DFT results

MgLa$_{3}$Ru in Pm-3m
functional: r²SCAN-L
formation energy from the elements: -0.18 eV atom⁻¹